| Compound | Symmetry | Case | Theory | Remark | E_form [eV] |
|---|---|---|---|---|---|
| rhombohedral CaY2Al9 | No. 166 | neutral antisite yttrium on the calcium sublattice, 48-atom supercell, elemental reference states | PET-OMAD-S (machine-learned potential) | - | -0.5 |
| tetragonal HfAuAg | No. 129 | neutral vacancy on the silver sublattice, 24-atom supercell, elemental reference states | vdW-DF-cx | doubtful: it includes the strain energy of another functional's geometry | 1.3 |
| TaNbIn | I4mm | neutral Nb-on-Ta antisite, 27-atom cell, from the pure elements | r²SCAN+SOC | doubtful: it includes the strain energy of another functional's geometry | -0.2 |
| monoclinic Ag2TeS2Se | No. 9 | neutral antisite sulfur on the selenium sublattice, 48-atom supercell, elemental reference states | r2SCAN | - | 0.0 |
| tetragonal ScTi2PtN | No. 140 | neutral vacancy on the platinum sublattice, 30-atom supercell, elemental reference states | MS-B86bl | doubtful: it includes the strain energy of another functional's geometry | 4.3 |
| orthorhombic Rb2CuTaS4 | No. 70 | neutral vacancy on the sulfur sublattice, 32-atom supercell, elemental reference states | BEEF-vdW | doubtful: it includes the strain energy of another functional's geometry | 3.4 |
| Ca2Cu4GaSi3 | P-4m2 | neutral Ca vacancy, 30-atom cell, from the pure elements | HSE06 | doubtful: it includes the strain energy of another functional's geometry | 3.7 |
| triclinic Cs2SbSnH | No. 2 | neutral interstitial copper, 30-atom supercell, elemental reference states | LDA | doubtful: it includes the strain energy of another functional's geometry | 1.3 |
| monoclinic GeBiSbTe4 | No. 3 | neutral antimony interstitial, 28-atom supercell, elemental reference states | MACE-MPA-0 (machine-learned potential) | - | -0.3 |
| tetragonal MgCu2SnSe4 | No. 121 | neutral vacancy on the tin sublattice, 32-atom supercell, elemental reference states | MACE-MPA-0 (machine-learned potential) | - | 2.8 |
| hexagonal Hf5CuSb3 | No. 193 | neutral antisite hafnium on the copper sublattice, 36-atom supercell, elemental reference states | r²SCAN+D3(BJ)-ATM | doubtful: it includes the strain energy of another functional's geometry | 2.9 |
| InGa3As2Sb2 | Pmm2 | neutral Ga vacancy (site 1 of 2), 32-atom cell, from the pure elements | PBEsol | - | 2.2 |
| monoclinic Pb4S3Te | No. 6 | neutral vacancy on the lead sublattice (site 1 of 4), 32-atom supercell, elemental reference states | SCAN | doubtful: it includes the strain energy of another functional's geometry | 2.3 |
| hexagonal HfZrNb2N4 | No. 187 | neutral vacancy on the nitrogen sublattice (next to 3 Nb and 3 Zr), 32-atom supercell, elemental reference states | r2SCAN | - | 3.2 |
| AuCu3-type PuAl3 | - | neutral vacancy on the plutonium sublattice, 32-atom supercell, Pu-rich conditions | r2SCAN | not the ground state; doubtful: it includes the strain energy of another functional's geometry | 2.8 |
| cubic TiNbWAl | No. 216 | neutral antisite tungsten on the niobium sublattice, 32-atom supercell, elemental reference states | PET-OMAD-S (machine-learned potential) | - | 0.4 |